Calculated properties

- Co, (0001) slab, ~10 Å thick, outermost Co replaced by Ir: PBEsol work function Φ 5.49 eV
- LaYGa2 (I4/mmm, no. 139): r2SCAN lattice constant a 5.192 Å, unit-cell edge length c 7.348 Å, density ρ 6.159 g/cm^3, mean NN distance 3.180 Å, average nearest-neighbor distance around Ga (CN = 8) 3.180 Å
- FeCo5Pd2 (P3m1), (11-20) surface, 5.1 Å film: HSE06 (remark: doubtful: the cells may be in different spin or electronic states, so their differences needn't come from the stated change) work function Φ 4.44 eV
- ordered LaAl0.25Ga0.75 (C2/m, no. 12): PBEsol V/N 24.5 Å^3/atom
- MgPdGa (P-62m, no. 189): SevenNet-0 (machine-learned potential) C44 25.61 GPa, Poisson's ratio (Voigt–Reuss–Hill average) 0.399, polycrystalline P-wave velocity 4.055 km s⁻¹, aggregate shear-wave velocity VS 1.662 km s⁻¹, elastic-constant Debye temperature TD 218.5 K
- ordered InP0.75As0.25 (Pmm2, no. 25): CAM-B3LYP calculated widest DOS gap near the Fermi level EF 3.294 eV, calculated HOMO-LUMO energy gap ΔEHL 3.294 eV
- Zn3SSeTe (Imm2, no. 44), (100) surface, 4.0 Å slab: PBEsol IP 5.21 eV
- YFeF6 (C2/m, no. 12), (100) surface, 5.2 Å slab: HSE06 calculated bandgap energy 4.51 eV
- SrSn2 (P-3m1, no. 164), As_Sn, 1 in every 18 substituted: PBEsol substitution energy 0.24 eV
- Ru6Co6CuNi3 (Fmm2): PBEsol formation energy from the elements 0.15 eV atom⁻¹
- Au3Sn4 (C2/m, no. 12), (100) surface, 3.8 Å slab: PBEsol surface energy 0.82 J/m2
- Cd3Se2Te (Fdd2, no. 43), S_Se (site 2 of 3), 1 in every 8 substituted: PET-OMat-S (machine-learned potential) substitution energy 0.00 eV
- AsSe2 (C2/m, no. 12), free-standing 2D crystal, number of layers: 2: HSE06+D3 calculated Eg (direct) 1.921 eV
- SrPbAl2O6 (Fm-3m, no. 225): MACE-MPA-0 (machine-learned potential) V/N 11.3 Å^3/atom
- Cd5ZnSe5Te (Pmm2, no. 25), In_Cd (site 5 of 5), 1 in every 10 substituted: r2SCAN lattice constant a 4.339 Å, lattice constant b 4.359 Å, unit-cell edge length c 18.52 Å, relative change in volume per atom 1.462 %
- KNa2YBr5Cl (P1): HSE06 KNa2YCl6–KNa2YBr6 mixing energy (R3 endmembers as reference) -1.252 meV per atom
- TaPt2Ni (Pmmn, no. 59), (100) surface, 4.4 Å slab: r2SCAN work function Φ 5.12 eV
- Rh3Ni (I4/mmm, no. 139): PBEsol V/N 12.8 Å^3/atom
- Pd3AuSn, (001) slab, thickness t ≈ 9 Å (ordered-cell indices), Ag substitution at the outermost Sn sites: r2SCAN work function Φ 5.03 eV
- Ag3MnF7 (Cm, no. 8), (010) surface, 7.1 Å slab: PBEsol+DMFT calculated bandgap energy 1.82 eV
- Pd5HgSe (P4/mmm), Te substituting for Se, 1 in 4: optPBE-vdW DOS near EF (about ±0.4 eV) 0.381 states/eV per atom
- CrN2 (P63/mmc, no. 194), V_Cr[0], N-rich case, periodic cell with 54 atoms: r2SCAN (remark: doubtful) ΔEf 5.25 eV
- K2CuSb (Cmcm): SevenNet-l3i5 (machine-learned potential) V/N 33.2 Å^3/atom
- ScIn (P4/mmm, no. 123), V_In[0], supercell size: 32 atoms: HSE06 DOS near EF (about ±0.4 eV) 0.678 states/eV per atom
- MgBe2Te3 (Cc), (010) surface, 12.6 Å film: HSE06 surface energy 0.38 J/m2
- La2Cu8AlIn (Immm): r2SCAN DOS near EF (about ±0.4 eV) 0.502 states/eV per atom, LaCu4In–LaCu4Al mixing energy (Cmmm endmembers as reference) 4.161 meV per atom
- Ti2NbP (Cmcm, no. 63): PBEsol B0 178 GPa
- Cs5H4Br (C2/m, no. 12), (100) surface, 13.2 Å slab: PBEsol electron affinity 0.70 eV
- AgSnCrSe3 (Cmcm, no. 63), (010) surface, 21.5 Å slab: PBEsol mean NN distance 2.538 Å, film thickness t from the outermost nuclear positions 19.65 Å, shortest interatomic distance 2.418 Å
- ScNi2B2C (I4/mmm, no. 139), (100) surface, 5.0 Å slab: r2SCAN+rVV10 DOS near EF (about ±0.2 eV) 0.618 states/eV per atom
- In4Sn5 (C2/m, no. 12), (010) surface, 4.8 Å slab: r2SCAN surface energy 0.32 J/m2
- Gd2Ni8SiGe (Immm, no. 71): PBEsol density ρ 9.117 g/cm^3, mean NN distance 2.432 Å, lattice constant a 5.001 Å, lattice constant b 7.874 Å, unit-cell edge length c 8.184 Å, average nearest-neighbor distance around Si (CN = 8) 2.363 Å